First-principles data

crystal, space group, system, functional, remark, result
O at an interstitial site in amorphous In-Ga-Zn oxide (In:Ga:Zn = 5:1:6 at. ratio), -, "site with a peroxide configuration at q = 0, O–Ga = 1.88 Å and O–Zn = 1.98 Å on one O, O–Zn = 1.98 and 2.01 Å on the other, EF at the CBM, referenced to ½O2", HSE06 (relaxed in HSE06), "a learned potential made the glass; not checked against measurements, and a related check on crystals missed; one site in one model", E_f (q = 0) 0.61 eV
commensurately strained Al0.25Ga0.75N on (0001) GaN, -, N atom (bonded to 3 Ga at 1.99 Å and 2 Al at 2.02 to 2.29 Å; 5.0 Å from the defect's centre; 4.0 Å into the Al0.25Ga0.75N from the interface at the N face (000-1) of GaN) at an N vacancy (charge +3; 0.9 Å into the GaN from the interface at the N face (000-1) of GaN) in a stack, HSE06 ΔSCF, atoms' shifts narrowly missed their lab check; one small model of the interface; the alloy is an ordered stand-in; includes this model's interface dipole, EB(N 1s) − ⟨EB⟩(N 1s inside defect-free GaN) 1.18 eV
"hydroxylated (111) surface of MgO bearing 13.1 bridging OH groups per nm², following replacement of 9.8 of these groups per nm² with chlorine", -, cell area 0.92 nm², r2SCAN+rVV10, "a rebuilt layer, which a real surface needn't reach; this coverage is unstable against its neighbours, or a lower structure was missed", "mean net atomic charge (Bader) before modification, surface Mg that gains 1 added Cl neighbours 1.75 e; post-modification mean Bader charge of surface Mg bound to 1 added Cl 1.74 e; mean interatomic distance, prior to modification, along the Mg–O back bonds that stay intact, for surface Mg binding 1 added Cl 2.077 angstrom; dbb(Mg–O), mean over intact back bonds, after modification, surface Mg bonded to 1 added Cl 2.024 angstrom"
monoclinic (P21/c) ZrO2 with uncompensated vacancies on 6.25% of the O sites, -, "stress-free, Zr32O60 cell", LDA, "not checked against measurements; the gap is narrow, which makes responses unsure", "mean static relative permittivity at constant strain 21.1; mean high-frequency relative permittivity 7.35; lowest principal clamped static permittivity ε^S 17.1; intermediate principal low-frequency dielectric constant at constant strain, ionic plus electronic 22.2; maximum principal value of the clamped static dielectric tensor (constant strain) 23.9"
"SiCl2* on NiSi(010) (Ni/Si termination, cell with b < a < c)", -, -, rev-vdW-DF2, -, ΔZPVE on adsorption 0.05 eV; net charge of the adsorbed species by Bader analysis -0.27 e; adsorption-induced work function change at a coverage of one adsorbate per 1.16 nm² 0.11 eV; maximum harmonic vibrational wavenumber of the adsorbate 530 cm^-1
hexagonal ZnO (P63mc) with Sr substituting for 6.25% of the Zn atoms (2.6×10²¹ cm⁻³), -, "neutral dopants on a regular lattice, r2SCAN cell of the dopant-free crystal, SOC off", LAK on r2SCAN geometries, not checked against measurements, "VBM shift upon doping, with host-core alignment 0.059 eV; unfolded weight at the valence band edge Ev 80 %; percentage contribution of strontium to the valence band maximum (VBM) 0.4 %; ΔE_CBM (doped minus undoped, host cores aligned) 0.165 eV; conduction-band-edge spectral weight after doping 89 %; projection of the CBM state onto Sr 1.5 %"
amorphous Al2O3 surface with an OH density of 7.2 nm⁻², -, "reaction O-H* + Ru(tmm)(CO)3 → O-Ru(CO)3(tmm·H)* (Ru(tmm)(CO)3 = tricarbonyl(trimethylenemethane)ruthenium) at a full inhibitor layer of bis(dimethylamino)dimethylsilane (bound by SiMe2(NMe2)2 + H* → SiC4H12N* + C2H7N; 1.8 per nm²), supercell area of 1.11 nm²", rev-vdW-DF2//r2SCAN+rVV10, not checked against measurements; an unconfirmed saddle; one patch of a glass that a learned potential made; the slab has a lower form, "TS energy relative to separated reactants 1.21 eV; transition-state energy relative to the adsorbed state 1.70 eV; shift of the transition-state energy by the inhibitor, inhibited less uninhibited surface, each at its best site 0.51 eV"
orthorhombic Hf0.5Zr0.5O2 between W(001) electrodes, -, O atom (bonded to 1 Hf at 1.94 Å and 1 Zr at 2.11 Å with an angle of 152°; 4.1 Å into the orthorhombic Hf0.5Zr0.5O2 from the electrode's outer plane that the polarization points away from) in a stack, r2SCAN ΔSCF, atoms' shifts narrowly missed their lab check; one small model of the interface; the shift's zero is unsure by a few tenths of an eV, O 1s core-level shift relative to the mean binding energy in orthorhombic Hf0.5Zr0.5O2 3 to 5.5 Å from the metal -1.27 eV
a-In-Zn-O (cation ratio In:Zn = 1:5), -, "Zn atom (bonded to 4 O; 3.46 Å from the defect) at an O vacancy (charge 0; the missing O was bonded to 4 Zn; nearest metals Zn at 1.5 Å, Zn at 1.8 Å, Zn at 2.0 Å, Zn at 2.4 Å and Zn at 3.2 Å)", HSE06 on r2SCAN geometries, such values missed their lab check; a learned potential made the glass, nuclear quadrupole coupling constant C_Q of ⁶⁷Zn -18.9 MHz
a-Ga-Zn-O (cation ratio Ga:Zn = 1:2), -, "Zn atom (bonded to 4 O and 1 H; to 4 O without the defect; 1.79 Å from the defect) at interstitial H (charge -1; as H on metal; nearest metals Zn at 1.6 Å, Zn at 1.8 Å, Ga at 2.8 Å, Ga at 2.9 Å and Ga at 3.1 Å)", LAK on r2SCAN geometries, such values missed their lab check; a learned potential made the glass; usually not the lowest form at this charge, nuclear quadrupole coupling constant C_Q of ⁶⁷Zn 10.8 MHz
"monolayer MoS2, after adsorbing 5.7 F per nm²", -, "reaction F(g) → F(surface), 1.40 nm² cell", rev-vdW-DF2//r2SCAN+rVV10, "not checked against measurements; a rebuilt layer, which a real surface needn't reach; its electronic state is in doubt", "integral reaction energy at this coverage, averaged from zero coverage -2.97 eV"
gas-phase dissociation BMe(PH3)⁻ → B(PH3) + CH3⁻, -, -, ωB97M-V//ωB97X-D3(BJ), not checked against measurements; a ground state's spin is unsure, dissociation energy (T = 0 K) 3.87 eV
amorphous SiO2 surface with an OH density of 4.1 nm⁻², -, "GaCl3 adsorbed, 10 Pa gas pressure, 1.45 nm² cell", transition-state theory on r2SCAN+rVV10, not checked against measurements; one patch of a glass that a learned potential made; the slab has a lower form, "log10 θ_mol,eq (fractional, non-reactive) at 250 °C -0.4"
reaction MoCp(CO)2* → MoCp(CO)* + CO* on Mo(110), -, -, harmonic transition-state theory on optB88-vdW//rev-vdW-DF2, "the same calculation in rev-vdW-DF2 missed its lab check on barriers; close to its periodic image, so may depend on the cell's size", "300 °C reverse rate constant per site at unit coverages, log10(k/s⁻¹) 11.7"
amorphous 2:1:1 indium-gallium-zinc oxide, -, "Ga atom (neighbours O at 1.84, 1.85 and 1.91 Å; H at 1.62 Å; nearest metal Zn at 2.69 Å; 1.62 Å from the defect) at an O vacancy holding one H (charge +1; as H on metal; the missing O was bonded to 2 Ga and 1 Zn; nearest metals Ga at 1.8 Å, Zn at 1.9 Å, Ga at 2.6 Å, Ga at 2.7 Å and Ga at 3.7 Å)", r²SCAN, such values missed their lab check; a learned potential made the glass, NQCC C_Q for Ga-71 21.0 MHz; quadrupole asymmetry parameter η 0.81
the Si adatom on Si-terminated C49 HfSi2(021), -, ideal cut, PBEsol + transition-state theory with r2SCAN vibrations, "the same calculation in r2SCAN missed its lab check on pure metals' adatoms; another, rearranged cut of this plane is lower; this ideal face wouldn't be stable in equilibrium", "log10 D of the defect itself, not weighted by its concentration, in cm²/s at 300 °C along [100] -3.8"
adsorbed SiCl4 on Si/Ti-terminated Ti5Si3(0001), -, -, optB88-vdW//rev-vdW-DF2, "the same calculation in rev-vdW-DF2 missed its lab check on binding energies; the program warned about an electronic state; some starts fell apart, so it may be short-lived", "harmonic ΔG_ads at 200 °C, 10 Pa -1.13 eV; harmonic ΔG_ads at 300 °C, 10 Pa -0.89 eV; harmonic ΔG_ads at 400 °C, 10 Pa -0.65 eV"
solution-phase reaction H2O2 + Si(OH)(GeH3)(SiH3)2 → H2O + Si(OH)(SiH3)2(OGeH3) (solvent: water), -, "1 M undissociated species in pure water, implicit solvent only", ωB97M-V/C-PCM//B3LYP-D4, checked against only a few measurements, Gibbs free energy of reaction at 25 °C -441.5 kJ/mol
Ti2AlC, P63/mmc, "hydrogen trapped by the titanium vacancy, H coordinated by 3 Ti, one Al displaced from its lattice site onto the Ti sublattice", RPBE on rescaled r2SCAN geometries, "not checked against measurements; the lone vacancy reconstructs, with one Al atom moved from its own site to a site of Ti", "binding energy of interstitial hydrogen to the vacancy excluding ZPE (positive for attraction) 0.72 eV; vacancy trap binding energy for the hydrogen interstitial (attraction positive, r2SCAN ZPVE included) 0.76 eV"
B1-phase Al0.67Sc0.33N with Lu occupying 12.5% of cation sites, -, "0 GPa, Al26Sc16Lu6N48 quasirandom supercell, single configuration", LDA, the same calculation in r2SCAN+rVV10 missed its lab check, E − Ewz 7.9 meV per formula unit
fragmentation of surface-bound Ir(acac)(CO)2 into Ir(CO)2 and acac adsorbates on iridium (111), -, acac: acetylacetonate, rev-vdW-DF2, a much lower path may exist; DFT didn't follow the whole path, "dTS(Ir-O), breaking bond 2.51 angstrom; ν‡ (magnitude of the imaginary frequency, fixed slab) 40 cm^-1; net QTAIM charge on the adsorbate in the transition state -0.37 e; zero-point energy correction to the forward activation energy -0.06 eV"
L12 YTl3, -, cell and coordinates from the r²SCAN meta-GGA, r²SCAN, -, ρ₀λ product (constant mean free path approximation) 11.7 ×10⁻¹⁶ Ω m²
interstitial O in amorphous In-Ga oxide (In:Ga = 2:1), -, "at a site where it rests at charge 0 as a peroxide ion, with O bonded to Ga at 2.07 Å, In at 2.31 Å, In at 2.55 Å, and O bonded to In at 2.14 Å, In at 2.19 Å", DD-PBE0, "a learned potential made the glass; not checked against measurements, and a related check on crystals missed; a single hole may be bound too weakly; one site in one model", effective U parameter (correlation energy) -1.15 eV
gas-phase ion-pair formation e⁻ + GeMe(OMe)3 → Ge(OMe)3⁺ + CH3⁻ + e⁻, -, -, B2GP-PLYP-D3(BJ)//ωB97X-D3(BJ), not checked against measurements, reaction threshold energy from thermochemistry at 0 K 10.43 eV